First-principles data

With r²SCAN-D4//PBE0-D3(BJ), we obtain for the gas-phase reaction Mg(NEt2)2 + NH3 → Mg(NH2)(NEt2) + HNEt2 (remark: not checked against measurements) a reaction enthalpy at 298 K of 6.5 kJ/mol.
With ωB97M(2)//PBE0-D3(BJ), we obtain for the gas-phase reaction TaCl4(NHiPr) → TaCl4(NH2) + propene (remark: not checked against measurements) a reaction enthalpy at 298 K of 81.8 kJ/mol.
With PBE0-D3(BJ)//ωB97X-D3(BJ), we obtain for the reaction of Ga(CH₃)₃ with SiHCl₃ to form Ga(SiCl₃)(CH₃)₂ and CH₄ in the gas phase (remark: not checked against measurements) an enthalpy of reaction at 298 K of -46.3 kJ/mol.
Calculations on the gas-phase reaction Zn(iBu)Cl → ZnHCl + Me2C=CH2 with CCSD(T)//PBE0-D3(BJ) (remark: not checked against measurements) yield a reaction enthalpy at 298 K of 106.8 kJ/mol.
With PBE0-D3(BJ)//ωB97X-D3(BJ), we obtain for the gas-phase ligand exchange TaCl5 + Al(N(CH3)2)3 → Ta(N(CH3)2)Cl4 + Al(N(CH3)2)2Cl (remark: not checked against measurements) an enthalpy of reaction at 298 K of -77.3 kJ/mol.
Calculations on the gas-phase protolysis Ir(EtCp)(cod) + HCOOH → Ir(HCOO)(cod) + EtCpH (EtCpH: 1-ethylcyclopentadiene, cod: 1,5-cyclooctadiene) with r²SCAN-D4//ωB97X-D3(BJ) (remark: the same calculation in ωB97M-V missed its lab check on transition metals' reaction enthalpies) yield an enthalpy of reaction at 298 K of 74.9 kJ/mol.
Calculations on the gas-phase reaction HfCpCl3 + Si(CH3)(OSiH3)3 → Hf(CH3)CpCl2 + SiCl(OSiH3)3 (second reactant: a molecular model of a methyl; surface modeled: a low-k organosilicate) with PBE0-D3(BJ)//ωB97X-D3(BJ) (remark: not checked against measurements) yield an enthalpy of reaction at 298 K of 103.4 kJ/mol.
Calculations on the gas-phase reaction SnH3(hmds) → SnH2 + SiMe3(NHSiMe3) (hmds: bis(trimethylsilyl)amido) with r²SCAN-D4//PBE0-D3(BJ) (remark: not checked against measurements) yield a reaction enthalpy at 298 K of 86.7 kJ/mol.
With r²SCAN-D4//ωB97X-D3(BJ), we obtain for the gas-phase protolysis CuCl + CH3CH(CH3)OH → Cu(CH3CH(CH3)O) + HCl (remark: the same calculation in ωB97M-V missed its lab check on transition metals' reaction enthalpies) an enthalpy of reaction at 298 K of 103.4 kJ/mol.
Calculations on the gas-phase reaction Sn(OMe)4 + H2O → Sn(OH)(OMe)3 + MeOH with ωB97M(2)//PBE0-D3(BJ) (remark: not checked against measurements) yield a reaction enthalpy at 298 K of -1.1 kJ/mol.
With CCSD(T)//ωB97X-D3(BJ), we obtain for the gas-phase protolysis SiH2Cl2 + N2H4 → SiH2ClNHNH2 + HCl an enthalpy of reaction at 298 K of 25.3 kJ/mol.
Calculations on the gas-phase reaction Pt(CH2CHCH2)2 → PtH(CH2CHCH2) + CH2CCH2 with CCSD(T)//PBE0-D3(BJ) (remark: not checked against measurements) yield a reaction enthalpy at 298 K of 270.4 kJ/mol.
With ωB97M-V//ωB97X-D3(BJ), we obtain for the homogeneous gas reaction in which ZrCl₄ and SiH(CH₃)₃ swap ligands to yield ZrHCl₃ and SiCl(CH₃)₃ (remark: not checked against measurements) an enthalpy of reaction at 298 K of 78.8 kJ/mol, a reaction free energy ΔG at 100 °C and 1 bar of 73.8 kJ/mol, a reaction free energy ΔG at 200 °C and 1 bar of 72.1 kJ/mol, a reaction free energy ΔG at 300 °C and 1 bar of 70.3 kJ/mol and a reaction free energy ΔG at 400 °C and 1 bar of 68.4 kJ/mol.
Calculations on the gas-phase reaction CH2CCO → CH2C + CO with ωB97M-V//PBE0-D3(BJ) (remark: not checked against measurements) yield a reaction enthalpy at 298 K of 160.9 kJ/mol.
Calculations on the gas-phase ligand exchange PtCl2(CO)2 + AlH3 → PtHCl(CO)2 + AlH2Cl with CCSD(T)//ωB97X-D3(BJ) (remark: not checked against measurements) yield an enthalpy of reaction at 298 K of -142.8 kJ/mol.
With CCSD(T)//PBE0-D3(BJ), we obtain for the gas-phase reaction TeH(NHtBu) → TeH(NH2) + Me2C=CH2 (remark: not checked against measurements) a reaction enthalpy at 298 K of 72.9 kJ/mol.